First-principles data

At the r²SCAN level, YZr2 (#63) shows an average Y Bader charge of 0.76 e and an average Zr Bader charge of -0.38 e.